formula, symmetry, system, functional, remark, result
sapphire (alumina), -, "Tc-on-Al substitution, in its lowest form at each charge", HSE, the supercell may bias an open shell's anisotropy; not checked against measurements, "defect level E(0/-1) − Ev, hydrostatic strain with ΔV/V₀ = -1.5% 5.516 eV; defect level E(0/-1) − Ev, hydrostatic strain with ΔV/V₀ = +1.5% 5.428 eV; thermodynamic transition level ε(0/-1) relative to the valence band maximum under -2% biaxial strain in the (001) plane 5.474 eV; thermodynamic transition level ε(0/-1) relative to the valence band maximum under +2% biaxial strain in the (001) plane 5.227 eV; defect level E(0/-1) − Ev in the most stable orientation, uniaxially stressed along [100] to -1% strain 5.483 eV; defect level E(0/-1) − Ev in the most stable orientation, uniaxially stressed along [100] to +1% strain 5.436 eV"
4H-silicon carbide, -, "B-on-Si substitution paired with a S-on-C substitution, in its lowest form at each charge", HSE, its two charges lie on unlike sites or axes; not checked against measurements, "defect level E(+1/0) − Ev, hydrostatic strain with ΔV/V₀ = -1.5% 2.984 eV; defect level E(+1/0) − Ev, hydrostatic strain with ΔV/V₀ = +1.5% 2.948 eV; thermodynamic transition level ε(+1/0) relative to the valence band maximum under -2% biaxial strain in the (001) plane 2.831 eV; thermodynamic transition level ε(+1/0) relative to the valence band maximum under +2% biaxial strain in the (001) plane 2.867 eV; defect level E(+1/0) − Ev in the most stable orientation, uniaxially stressed along [100] to -1% strain 2.901 eV; defect level E(+1/0) − Ev in the most stable orientation, uniaxially stressed along [100] to +1% strain 2.932 eV"
β-gallium oxide, C2/m, "Zn-on-Ga substitution paired with a H interstitial defect, in its lowest form at each charge", HSE, the supercell may bias an open shell's anisotropy; not checked against measurements, "defect level E(+1/0) − Ev, hydrostatic strain with ΔV/V₀ = -1.5% 0.647 eV; defect level E(+1/0) − Ev, hydrostatic strain with ΔV/V₀ = +1.5% 0.702 eV; thermodynamic transition level ε(+1/0) relative to the valence band maximum under -2% biaxial strain in the (001) plane 0.574 eV; thermodynamic transition level ε(+1/0) relative to the valence band maximum under +2% biaxial strain in the (001) plane 0.710 eV; (+1/0) charge transition level above the VBM at -1% strain under uniaxial stress along [100] 0.636 eV; (+1/0) charge transition level above the VBM at +1% strain under uniaxial stress along [100] 0.713 eV"
baddeleyite-type hafnium oxide, -, "Al-on-Hf substitution paired with a S-on-O substitution, in its lowest form at each charge", HSE, its two charges lie on unlike sites or axes; not checked against measurements, "defect level E(+3/-1) − Ev, hydrostatic strain with ΔV/V₀ = -1.5% 2.441 eV; defect level E(+3/-1) − Ev, hydrostatic strain with ΔV/V₀ = +1.5% 2.366 eV; thermodynamic transition level ε(+3/-1) relative to the valence band maximum under -2% biaxial strain in the (001) plane 2.398 eV; thermodynamic transition level ε(+3/-1) relative to the valence band maximum under +2% biaxial strain in the (001) plane 2.415 eV; (+3/-1) charge transition level above the VBM at -1% strain under uniaxial stress along [100] 2.428 eV; (+3/-1) charge transition level above the VBM at +1% strain under uniaxial stress along [100] 2.366 eV"
cubic yttrium oxide, Ia3̄, "Al-on-Y substitution paired with a Hf-on-Y substitution, in its lowest form at each charge", HSE, "the supercell may bias an open shell's anisotropy; unreliable, as a carrier is only weakly bound; not checked against measurements", "defect level E(+1/0) − Ev, hydrostatic strain with ΔV/V₀ = -1.5% 5.089 eV; defect level E(+1/0) − Ev, hydrostatic strain with ΔV/V₀ = +1.5% 5.018 eV; (+1/0) transition level above the valence band maximum under -2% biaxial (001) in-plane strain, for the lowest-energy orientation 5.086 eV; (+1/0) transition level above the valence band maximum under +2% biaxial (001) in-plane strain, for the lowest-energy orientation 4.988 eV; defect level E(+1/0) − Ev in the most stable orientation, uniaxially stressed along [110] to -1% strain 5.059 eV; defect level E(+1/0) − Ev in the most stable orientation, uniaxially stressed along [110] to +1% strain 5.047 eV"
wurtzite gallium nitride, P6₃mc, "Sc-on-Ga substitution paired with a vacancy on the N sublattice, in its lowest form at each charge", HSE, the spin is unsure; not checked against measurements, "defect level E(0/-1) − Ev, hydrostatic strain with ΔV/V₀ = -1.5% 3.138 eV; defect level E(0/-1) − Ev, hydrostatic strain with ΔV/V₀ = +1.5% 3.095 eV; thermodynamic transition level ε(0/-1) relative to the valence band maximum under -2% biaxial strain in the (001) plane 3.149 eV; defect level E(0/-1) − Ev in the most stable orientation, uniaxially stressed along [100] to -1% strain 3.056 eV; defect level E(0/-1) − Ev in the most stable orientation, uniaxially stressed along [100] to +1% strain 3.111 eV"
cubic aluminum arsenide, -, "Te-on-As substitution paired with a vacancy on the As sublattice, in its lowest form at each charge", HSE, the pair may not be bound; not checked against measurements, "defect level E(+2/0) − Ev, hydrostatic strain with ΔV/V₀ = -1.5% 0.856 eV; defect level E(+2/0) − Ev, hydrostatic strain with ΔV/V₀ = +1.5% 0.976 eV; (+2/0) transition level above the valence band maximum under -2% biaxial (001) in-plane strain, for the lowest-energy orientation 0.627 eV; (+2/0) transition level above the valence band maximum under +2% biaxial (001) in-plane strain, for the lowest-energy orientation 0.826 eV; defect level E(+2/0) − Ev in the most stable orientation, uniaxially stressed along [110] to -1% strain 0.818 eV; defect level E(+2/0) − Ev in the most stable orientation, uniaxially stressed along [110] to +1% strain 0.890 eV"